| compound | symmetry | functional | result | experiment |
|---|---|---|---|---|
| 1T-SiTe2 | - | r2SCAN+D4 | volumetric mass density 5.58 g/cm³; electronic density of states at the Fermi level N(EF) 0.49 per eV per atom | SiTe2 (CdI2 type, P-3m1): density = 4.39 g/cm³ (pycnometry) |
| Ni3In2Bi | P6/mmm | DFT (r2SCAN) | volumetric mass density 9.50 g/cm³; decomposition energy (negative if stable) 72 meV per atom; crystal binding energy relative to isolated atoms 3.58 eV per atom; electronic density of states at the Fermi level N(EF) 0.47 per eV per atom | - |
| breithauptite (NiSb) | - | DFT (r2SCAN) | volumetric mass density 8.74 g/cm³; decomposition energy (negative if stable) -75 meV per atom; crystal binding energy relative to isolated atoms 3.83 eV per atom; electronic density of states at the Fermi level N(EF) 0.43 per eV per atom | density = 8.23 g/cm³ (hexagonal) |
| Sc2SnS4 | Pnma | DFT (r2SCAN) | volumetric mass density 3.70 g/cm³; decomposition energy (negative if stable) 35 meV per atom; crystal binding energy relative to isolated atoms 4.96 eV per atom | - |
| Ca3Be2As2S2 | R-3m | r2SCAN+rVV10 | volumetric mass density 3.28 g/cm³; decomposition energy (negative if stable) 8 meV per atom; crystal binding energy relative to isolated atoms 4.49 eV per atom | - |
| Ni2Si | P-62m | DFT (r2SCAN) | volumetric mass density 7.51 g/cm³; decomposition energy (negative if stable) -42 meV per atom; crystal binding energy relative to isolated atoms 5.18 eV per atom; electronic density of states at the Fermi level N(EF) 0.30 per eV per atom | Ni2Si (Pnma): density = 7.4 g/cm³ (300 K) |
| MoReIr2 | Pmm2 | DFT (r2SCAN) | volumetric mass density 19.10 g/cm³; decomposition energy (negative if stable) 7 meV per atom; crystal binding energy relative to isolated atoms 7.21 eV per atom; electronic density of states at the Fermi level N(EF) 0.45 per eV per atom | - |
| Al4SbAs3 | P-43m | r2SCAN+rVV10 | volumetric mass density 3.89 g/cm³; decomposition energy (negative if stable) 30 meV per atom; crystal binding energy relative to isolated atoms 3.85 eV per atom | - |
| GaVO4 | Cmcm | DFT (r2SCAN) | volumetric mass density 4.46 g/cm³; decomposition energy (negative if stable) -15 meV per atom; crystal binding energy relative to isolated atoms 5.48 eV per atom | - |
| TiTa2Nb2Ni14Te | I-4m2 | DFT (r2SCAN) | volumetric mass density 9.73 g/cm³; decomposition energy (negative if stable) 35 meV per atom; crystal binding energy relative to isolated atoms 5.37 eV per atom; electronic density of states at the Fermi level N(EF) 0.42 per eV per atom | - |
| CsBI4 | F-43m | r2SCAN+rVV10 | volumetric mass density 3.48 g/cm³; decomposition energy (negative if stable) 116 meV per atom; crystal binding energy relative to isolated atoms 2.74 eV per atom | - |
| MgZnGeSeBrCl3 | Pm | DFT (r2SCAN) | volumetric mass density 3.27 g/cm³; decomposition energy (negative if stable) 28 meV per atom; crystal binding energy relative to isolated atoms 3.15 eV per atom | - |